Within rev-vdW-DF2//r²SCAN+rVV10, Ta(NtBu)(NEt2)3 adsorbed on fluorinated monoclinic HfO2(-111), with 18.3 F per nm² (adsorbed without dissociation, 0.57/nm²) (remark: not checked against measurements; the surface is metastable, as it has a lower form; a bond of the surface opens) is found to have an E_slab+ads − E_slab − E_ads,free of -1.53 eV.
The gallium–carbon complex (GaSi–CO) in α-quartz silicon(IV) oxide (P3221) (charge -1, spin 1, about C1 symmetry, nucleus: O with 2 Si at 1.60 to 1.63 Å, 2.79 Å from the atom with the most spin) was studied in PBEsol on HSE06 geometries, where its isotropic hyperfine interaction with the oxygen-17 nucleus equals -6.40 MHz, its ¹⁷O anisotropic hfi parameter (A∥ − a)/2 equals -2.06 MHz, its oxygen-17 quadrupole coupling constant (QCC) equals -4.57 MHz and its local spin population from Voronoi analysis equals 0.032 electrons.
An O atom (bonded to 1 In, 1 Ga and 1 Zn at 1.83 to 2.07 Å) in amorphous indium gallium zinc oxide with an atomic ratio of In:Ga:Zn = 2:1:1 (defect-free quenched configuration #6) was studied in LAK on r²SCAN geometries (remark: such values missed their lab check; a learned potential made the glass), where its ¹⁷O quadrupolar coupling constant C_Q equals 3.93 MHz.
Within harmonic transition-state theory on RPBE//rev-vdW-DF2, the reaction Rh(acac)(CO)2* → Rh(CH3C(O)CHC(CH2)O)(CO)2* + H* on Rh(111) precovered with 10.2 O per nm² (1.57 nm² cell, acac: acetylacetonate) (remark: may be too fast, as any rise to the separated fragments isn't counted) is found to have a log10 γ (reaction probability per gas-phase collision with the surface, no blocking by the layer, 300 °C) of -24.9.
Within r²SCAN+rVV10, one V atom on free-standing monolayer 1H-WS2 with two neighbouring S vacancies in the upper face (where it lands from above, in a periodic sheet of 79 atoms) is found to have an E_HOMO vs. vacuum level on the side with the atom of -5.37 eV and a LUMO energy relative to the vacuum level on the atom's side of -4.31 eV.
gaseous MoH(CO)5 (name: pentacarbonylhydridomolybdenum) was studied in PBE0-D3(BJ)//ωB97X-D3(BJ) (remark: not checked against measurements), where its vertical ionization energy equals 8.37 eV, its adiabatic ionisation energy equals 7.32 eV, its EA_vert equals 2.67 eV, its electron affinity (adiabatic) equals 3.17 eV and its anion vertical electron detachment energy (VEDE) equals 3.59 eV.
Within a collision-limit estimate on PBE0-D3(BJ) with Lindemann falloff, the gas-phase reaction Rh(EtCp)(chd) → Rh(EtCp) + chd (chd: 1,3-cyclohexadiene) (remark: not checked against measurements; the products need a change of spin) is found to have a decadic logarithm of the maximum rate coefficient in s⁻¹ at 300 °C in 100 Pa of N2 of -8.9.
Within optB88-vdW//rev-vdW-DF2, *CH3NH2 → *CH2NH2 + *H over Mo(321) (remark: not checked against measurements) is found to have an energy of reaction with all species adsorbed separately of -0.65 eV.
Ge substituting for Al at the (110) antiphase boundary in IrAl (Pm-3m) (1/2[1-11] shift, after a sideways translation away from the ideal geometry) was studied in PBEsol on r²SCAN geometries (remark: not checked against measurements; the reference site may not be converged), where its segregation energy at the site closest to the fault plane (negative = bound) equals -1.218 eV.
Ge:As (Fd-3m, [As] = 2.0×10²⁰ cm⁻³, 0.463% of Ge sites) (neutral dopants in a periodic supercell, undoped r2SCAN lattice parameters, without SOC, CBM taken at L) was studied in LAK on r²SCAN geometries (remark: not checked against measurements), where its band velocity at E_F normalised to the undoped value after correction for band folding by the dopant array equals 0.96, its retained spectral weight (unfolded band, Fermi surface) equals 89 %, its relative As weight in the band's Fermi-surface states equals 2.7 % and its projected weight of the undoped band on the atom to be replaced, at the Fermi surface equals 0.5 %.
the reaction Ru(MeCp)2(g) + 10/3 HCHO(g) → Ru(s) + 6 C2H2(g) + 10/3 CO(g) + 13/3 H2(g) was studied in ωB97M-V with measured sublimation enthalpies (remark: this method missed its lab check), where its ΔH_rxn(298 K) equals 12.97 eV.
Within rev-vdW-DF2, Co(CO)3(NO)(ads) → Co(CO)2(NO)(ads) + CO(ads) on CoSi2(111) (Si termination, Si precoverage 16.1 nm⁻²) (1.12 nm² of surface per periodic cell) (remark: this method puts whole depositions too far uphill) is found to have an energy of reaction with all species adsorbed separately of 0.62 eV.
Within ωB97M-V//ωB97X-D3(BJ), the gas-phase dissociation BMe(NH3)⁺ → B(NH3)⁺ + CH3 (remark: not checked against measurements) is found to have an energy change on dissociation at 0 K of 3.69 eV.
Within HSE06 (partly with r²SCAN force constants) + T-matrix and Boltzmann transport, substitutional cerium on the magnesium site (CeMg) in rock-salt magnesium monoxide (q = +2, defect density 1×10²⁰ cm⁻³, RTA at 300 K, without phonon-carrier scattering) (remark: the same calculation in r2SCAN missed its lab check on dopants that give free carriers; the defect's scattering is probably a little low) is found to have a frequency below which phonons carry 50% of the heat of 6.2 THz and a phonon mean free path Λ corresponding to a normalized cumulative thermal conductivity of 50% of 22 nm.
Within detailed balance with unit sticking on r²SCAN+rVV10//rev-vdW-DF2, AlCl adsorbed on the Al-terminated θ-CuAl2(001) surface (remark: the same calculation in rev-vdW-DF2 missed its lab check on binding energies) is found to have a lg(k_des/s⁻¹) at T = 200 °C of -4.6, a lg(k_des/s⁻¹) at T = 300 °C of -1.0 and a lg(k_des/s⁻¹) at T = 400 °C of 1.4.
Within B2GP-PLYP-D3(BJ)//ωB97X-D3(BJ), the splitting of a free MoCl5(OH) molecule into neutral MoCl4(OH) and Cl fragments (remark: not checked against measurements) is found to have a bond dissociation energy D_0 of 1.57 eV.